DFT results

Pd5Cu2Sb (I4/mmm), (100) surface, 4.0 Å film / hybrid DFT (HSE06) (remark: doubtful: it includes the strain energy of another functional's geometry) / surface formation energy: 1.31 J/m²
MnSbTi(001) surface (P4/nmm, no. 129), 6.0 Å slab / DFT (PBEsol) / surface formation energy: 0.68 J/m²